r2SCAN+rVV10 gives the reaction (O)2HfCl2* + H2O → (O)2HfCl(OH)* + HCl (co-reactant's ligand exchange; following O-H* + HfCl4 → O-HfCl3* + HCl and then O-H* + O-HfCl3* → (O)2HfCl2* + HCl; the grafted Hf is bonded to two O and one OH of the surface) on a-SiO2 with 4.1 OH/nm² (cell cross-section 1.45 nm² parallel to the surface) (remark: one patch of a glass that a learned potential made) a zero-point vibrational energy (ZPVE) correction to the adsorption energy of the reactant before it reacts of 0.10 eV and a ZPE contribution to the overall reaction energy, with reactants and products both at infinite separation of -0.07 eV.
DD-RSH-CAM gives Ga_In in indium nitride InN (remark: this method missed its lab check) a single stable charge state of the dopant of 0.00 e.